Simulation summary

DD-RSH-CAM gives Nd2O2(CN2) in P-3m1 (remark: 4f levels left out) a calculated excess of the smallest direct bandgap over the fundamental bandgap at the DD-RSH-CAM level of 0.00 eV.
r²SCAN, for the best-conducting or the mean polarisation gives FeB-type HfSi in Pnma (remark: above a zero of ε1 at 0.40 eV that is too damped to count) a lowest plasmon energy (best-conducting or mean polarization) of 19.20 eV.
DFT-r2SCAN gives ScHf$_2$N$_2$ in Immm a bulk modulus B$_0$ of 178 GPa.
DFT-HSE06 gives LaBiV$_2$O$_8$ in I$\bar{4}$m2 a calculated minimum direct band gap of 4.81 eV, a mass density of 5.43 g/cm3 and a decomposition energy (negative if stable) of 6 meV/atom.
r²SCAN+rVV10 predicts that NaIn$_2$Ga in Pnma has a ratio of the second-largest to the largest principal plasma energy of 0.91, a flat-surface absorptance averaged over the solar spectrum of 32 %, a luminous transmittance in daylight (10 nm film) of 12 %, a plasmonic quality factor −ε$_1$/ε$_2$ at 633 nm of 0.23, a reflectance R at λ = 633 nm of 67 % and a variation of reflectance R with polarisation at 633 nm of 5 points.
DFT-r2SCAN predicts that sulfoapatite Ba$_{10}$(PO$_4$)$_6$S has a mass density of 4.68 g/cm3, a decomposition energy (negative if stable) of 11 meV/atom and a cohesive energy of the solid of 5.83 eV per atom.
HSE06, of the electrons alone, at long wavelengths gives BaAlBO4 in Cm a birefringence of 0.025 and an index of refraction (n) of 1.665.
DFT-HSE06 gives zinc-blende BeTe a static dielectric constant of 8.0.
HSE06+D3 gives HfBr2 in R3m a calculated minimum direct band gap of 2.02 eV, a mass density of 8.17 g/cm3 and a decomposition energy (negative if stable) of 9 meV/atom.
DFT-r2SCAN predicts that Ca$_9$Mg$_4$Ni in P6$_3$/mmc has a ratio of the second-largest to the largest principal plasma energy of 0.90, a flat-surface absorptance averaged over the solar spectrum of 24 %, a luminous transmittance in daylight (200 nm film) of 0.00 %, a plasmonic quality factor −ε$_1$/ε$_2$ at 555 nm of 1.88, a reflectance R at λ = 555 nm of 75 % and a variation of reflectance R with polarisation at 555 nm of 4 points.
DFT-r2SCAN predicts that Pd$_{13}$Te$_2$(11$\bar{1}$) surface in C2/m has a surface energy γ of 1.30 J/m^2.
DFT-r2SCAN predicts that the (102) surface of AgZn2InSe4 in I-42m has an IP of 5.77 eV.